DFT results

V3MoW intermetallic [Cmcm]
functional: DFT-HSE06
calculated band gap: 0.0 eV

KNaCaSn [F-43m]
functional: DFT-PBEsol
bulk modulus: 22 GPa